Calculated properties

At the r2SCANh, of the electrons alone, at long wavelengths level, WRb2O4 (Pnma) shows a birefringence of 0.019 and a refractive index of 1.576.